hexagonal C3Si3N8 (P-6, #174); HSE03; calculated band gap 3.60 eV